[AM05] Cd4HgSe5 (No. 160) (remark: doubtful: the gap is so narrow that the bands may be inverted): CBM effective mass = 0.03 m_e
[rVV10] Be4TeS3 (Pm): CBM effective mass = 0.49 m_e